First-principles data

CaTi(BO3)2 (R-3) / HSE06 hybrid DFT / calculated least direct gap 4.97 eV / density 3.26 g/cm³ / energy above competing phases 16 meV/atom
LuIn7Se20 (Cm), (10-1) surface / r2SCAN+rVV10 (remark: may be polar) / surface energy 0.22 J/m²
SrYScTe4 (Pnma) / HSE06 hybrid DFT / volume 32.6 Å³ per atom
Sr6TaO8 (Fm-3m), (1 1 1) surface / r2SCAN meta-GGA / adsorption energy of whole H2 in r2SCAN -0.10 eV
Ti2Ru (I4/mmm), (105) surface / r2SCAN meta-GGA / work function 4.14 eV
Hf2FeSi2 (C2/m) / r2SCAN+rVV10 / elongation of the equilibrium shape 1.02 / flatness of the equilibrium shape 1.08 / share of the equilibrium shape on its main form of face 16 % / mean surface energy of the equilibrium shape 2.413 J/m² / formation energy of a 5 nm particle -0.473 eV per atom / sphericity of the equilibrium shape 0.96
HfOS (P213), (1 1 1) surface / r2SCAN+rVV10 (remark: from the mean of two faces 0.7 eV apart) / semilocal electron affinity 3.64 eV / semilocal ionisation energy 6.90 eV
CeCu2Ge2 (I4/mmm) / r2SCAN meta-GGA / energy of formation -0.57 eV per atom
Ag3NSeO3 (R3c) / HSE06 hybrid DFT / calculated least direct gap 2.01 eV / calculated band gap with spin-orbit coupling 1.84 eV
RuTa3S8 (Imm2) / r2SCAN meta-GGA / largest atomic moment 0.29 μB / magnetisation 0.00 T / size of the spin polarisation at Fermi level 0.00 % / lead of parallel spins over the best other order -33 meV per magnetic atom
Pb7HgTi12O32 (Cm), (0 1 0) surface / r2SCAN+rVV10 / surface energy 1.31 J/m²
Ra2WO5 (Pnma) / r2SCAN+rVV10 / energy of formation -2.93 eV per atom
Cu5Sn2Te7 (C2), (3 1 -1) surface / RPBE / surface energy 0.21 J/m²
La3SiCl3 (I4132), (1 1 0) surface / RPBE (remark: on (110), C next to La, H to La and Si) / barrier to splitting gaseous CH4 in RPBE 1.11 eV / transition-state energy for splitting CH4 in RPBE 1.11 eV / energy of CH4's fragments side by side in RPBE 0.46 eV
tetragonal PdS, Mg_{i} / a hydrogen-like model (on r2SCAN's band mass) (remark: a hydrogen-like estimate) / defect's donor level, below the conduction-band bottom 0.02 eV / defect's deepest level, from the nearer band edge 0.07 eV
SrMg2Bi2 (P-3m1) / HSE06 hybrid DFT / energy of the cheapest swap of two unlike atoms 2.10 eV